First-principles data

| formula | space group | case | functional | remark | result |
|---|---|---|---|---|---|
| AlSb | F-43m | As on Sb's site, neutral, 1e20 defects/cm³ | HSE06 (partly with r²SCAN force constants) + T-matrix and Boltzmann transport | the same calculation in r2SCAN missed its lab check | average phonon-defect scattering rate at 0.5 THz due to force-constant changes only 0.0021 ns⁻¹; average phonon-defect scattering rate at 1 THz due to force-constant changes only 0.050 ns⁻¹; average phonon-defect scattering rate at 1.5 THz due to force-constant changes only 0.63 ns⁻¹; average phonon-defect scattering rate at 2 THz due to force-constant changes only 5.3 ns⁻¹; average phonon-defect scattering rate at 3 THz due to force-constant changes only 13 ns⁻¹ |
| 4H-carborundum | - | Zr_Si, 4H polytype, quasi-cubic Si site, charge q = 0, defect density 1 × 10²⁰ cm⁻³ | r²SCAN + T-matrix and Boltzmann transport | this method missed its lab check | average phonon-defect scattering rate at 2 THz due to force-constant changes only 0.33 ns⁻¹; average phonon-defect scattering rate at 3 THz due to force-constant changes only 1.9 ns⁻¹; average phonon-defect scattering rate at 4 THz due to force-constant changes only 7.7 ns⁻¹; average phonon-defect scattering rate at 6 THz due to force-constant changes only 120 ns⁻¹; average phonon-defect scattering rate at 8 THz due to force-constant changes only 140 ns⁻¹; average phonon-defect scattering rate at 12 THz due to force-constant changes only 39 ns⁻¹ |
| zinc-blende InAs | F-43m | Sn on In's site, charge +1, no free-carrier scattering, 1e20 defects/cm³ | PBEsol (partly with r²SCAN force constants) + T-matrix and Boltzmann transport | the same calculation in r2SCAN missed its lab check on dopants that give free carriers; the defect's scattering is probably a little low; the host's gap nearly or wholly closes in this functional | average phonon-defect scattering rate at 0.5 THz due to force-constant changes only 0.0076 ns⁻¹; average phonon-defect scattering rate at 1 THz due to force-constant changes only 0.41 ns⁻¹; average phonon-defect scattering rate at 1.5 THz due to force-constant changes only 18 ns⁻¹; average phonon-defect scattering rate at 2 THz due to force-constant changes only 19 ns⁻¹ |
| zinc-blende boron monophosphide | - | Ru_B, [defect] = 1×10²⁰ cm⁻³, q = +1, ignoring scattering from mobile carriers | r²SCAN + T-matrix and Boltzmann transport | this method missed its lab check on dopants that give free carriers | average phonon-defect scattering rate at 1.5 THz due to force-constant changes only 0.026 ns⁻¹; average phonon-defect scattering rate at 2 THz due to force-constant changes only 0.083 ns⁻¹; average phonon-defect scattering rate at 3 THz due to force-constant changes only 0.44 ns⁻¹; average phonon-defect scattering rate at 4 THz due to force-constant changes only 1.6 ns⁻¹; average phonon-defect scattering rate at 6 THz due to force-constant changes only 42 ns⁻¹; average phonon-defect scattering rate at 8 THz due to force-constant changes only 120 ns⁻¹ |
| β-gallia | C2/m | Li_i, [defect] = 1×10²⁰ cm⁻³, q = +1, ignoring scattering from mobile carriers | r²SCAN + T-matrix and Boltzmann transport | this method missed its lab check on dopants that give free carriers; the defect's scattering is probably a little low; the longest shear waves are probably too slow | average phonon-defect scattering rate at 1 THz due to force-constant changes only 0.24 ns⁻¹ |
| wurtzite zinc(II) oxide | P63mc | F_i, [defect] = 1×10²⁰ cm⁻³, q = -1, ignoring scattering from mobile carriers | PBEsol (partly with r²SCAN force constants) + T-matrix and Boltzmann transport | the same calculation in r2SCAN missed its lab check on dopants that give free carriers; the defect's scattering is probably a little low; the longest shear waves are probably too slow | average phonon-defect scattering rate at 0.5 THz due to force-constant changes only 0.034 ns⁻¹; average phonon-defect scattering rate at 1 THz due to force-constant changes only 0.48 ns⁻¹ |
| bixbyite indium sesquioxide | Ia-3 | Si_In, indium site of S6 point symmetry, charge q = +1, scattering from mobile carriers omitted, [defect] = 1 × 10²⁶ m⁻³ | r²SCAN + T-matrix and Boltzmann transport | this method missed its lab check on dopants that give free carriers; the defect's scattering is probably a little low | average phonon-defect scattering rate at 0.5 THz due to force-constant changes only 0.0069 ns⁻¹; average phonon-defect scattering rate at 1 THz due to force-constant changes only 0.11 ns⁻¹; average phonon-defect scattering rate at 1.5 THz due to force-constant changes only 0.65 ns⁻¹; average phonon-defect scattering rate at 2 THz due to force-constant changes only 2.7 ns⁻¹; average phonon-defect scattering rate at 3 THz due to force-constant changes only 25 ns⁻¹; average phonon-defect scattering rate at 4 THz due to force-constant changes only 45 ns⁻¹ |
| cubic indium(III) phosphide | F-43m | Ge_In, [defect] = 1×10²⁰ cm⁻³, q = +1, ignoring scattering from mobile carriers | PBEsol (partly with r²SCAN force constants) + T-matrix and Boltzmann transport | the same calculation in r2SCAN missed its lab check on dopants that give free carriers; the defect's scattering is probably a little low | average phonon-defect scattering rate at 0.5 THz due to force-constant changes only 0.011 ns⁻¹; average phonon-defect scattering rate at 1 THz due to force-constant changes only 0.29 ns⁻¹; average phonon-defect scattering rate at 1.5 THz due to force-constant changes only 6.0 ns⁻¹; average phonon-defect scattering rate at 2 THz due to force-constant changes only 34 ns⁻¹; average phonon-defect scattering rate at 3 THz due to force-constant changes only 16 ns⁻¹ |
| BN | F-43m | Si on N's site, charge -1, no free-carrier scattering, 1e20 defects/cm³ | r²SCAN + T-matrix and Boltzmann transport | this method missed its lab check on dopants that give free carriers; the defect's scattering is probably a little low | average phonon-defect scattering rate at 3 THz due to force-constant changes only 0.040 ns⁻¹; average phonon-defect scattering rate at 4 THz due to force-constant changes only 0.13 ns⁻¹; average phonon-defect scattering rate at 6 THz due to force-constant changes only 0.74 ns⁻¹; average phonon-defect scattering rate at 8 THz due to force-constant changes only 2.7 ns⁻¹; average phonon-defect scattering rate at 12 THz due to force-constant changes only 21 ns⁻¹; average phonon-defect scattering rate at 16 THz due to force-constant changes only 110 ns⁻¹ |
| rutile stannic oxide | P42/mnm | Al_Sn, [defect] = 1×10²⁰ cm⁻³, q = -1, ignoring scattering from mobile carriers | HSE06 (partly with r²SCAN force constants) + T-matrix and Boltzmann transport | the same calculation in r2SCAN missed its lab check on dopants that give free carriers; the defect's scattering is probably a little low | average phonon-defect scattering rate at 1.5 THz due to force-constant changes only 0.41 ns⁻¹; average phonon-defect scattering rate at 2 THz due to force-constant changes only 1.3 ns⁻¹; average phonon-defect scattering rate at 3 THz due to force-constant changes only 9.7 ns⁻¹; average phonon-defect scattering rate at 4 THz due to force-constant changes only 38 ns⁻¹; average phonon-defect scattering rate at 6 THz due to force-constant changes only 44 ns⁻¹; average phonon-defect scattering rate at 8 THz due to force-constant changes only 83 ns⁻¹ |
| α-aluminium oxide | - | H_O, q = -1, H relaxed into a vacancy–H_i-like complex, phonon–electron scattering omitted, n_def = 1 × 10^20 cm^-3 | PBEsol (partly with r²SCAN force constants) + T-matrix and Boltzmann transport | the same calculation in r2SCAN missed its lab check on dopants that give free carriers; the defect's scattering is probably a little low | average phonon-defect scattering rate at 2 THz due to force-constant changes only 1.7 ns⁻¹; average phonon-defect scattering rate at 3 THz due to force-constant changes only 21 ns⁻¹; average phonon-defect scattering rate at 4 THz due to force-constant changes only 98 ns⁻¹; average phonon-defect scattering rate at 6 THz due to force-constant changes only 180 ns⁻¹; average phonon-defect scattering rate at 8 THz due to force-constant changes only 140 ns⁻¹; average phonon-defect scattering rate at 12 THz due to force-constant changes only 150 ns⁻¹ |
| cubic boron monoarsenide | - | Ti_B, charge 0, spin moment 1 μB, Ti off-site after relaxation, vacancy–interstitial-like geometry, n_def = 1×10^20 cm^-3 | PBEsol (partly with r²SCAN force constants) + T-matrix and Boltzmann transport | the same calculation in r2SCAN missed its lab check; leaves out scattering by the defect's spin or reorientation; rough, as its electronic state depends on the k-points; sensitive to a small gap between the defect's levels | average phonon-defect scattering rate at 1.5 THz due to force-constant changes only 5.2 ns⁻¹; average phonon-defect scattering rate at 2 THz due to force-constant changes only 67 ns⁻¹; average phonon-defect scattering rate at 3 THz due to force-constant changes only 150 ns⁻¹; average phonon-defect scattering rate at 4 THz due to force-constant changes only 130 ns⁻¹; average phonon-defect scattering rate at 6 THz due to force-constant changes only 150 ns⁻¹; average phonon-defect scattering rate at 8 THz due to force-constant changes only 100 ns⁻¹ |